{"compound": "CuCdPdBa", "space_group": "F-43m, No. 216", "method": "PBEsol", "mean atomic volume [Å³ per atom]": 22}
{"compound": "SnSi3C2Ge2", "space_group": "P3m1, No. 156", "system": "+2% (0001) biaxial strain", "method": "LDA", "unit-cell edge length a [Å]": 3.638, "unit-cell edge length c [Å]": 23.77, "density [g/cm³]": 4.537, "avg. NN distance r_NN [Å]": 2.078, "shortest bond length from Ge to its first coordination sphere [Å]": 2.297, "longest Ge bond length in the first coordination shell [Å]": 2.385}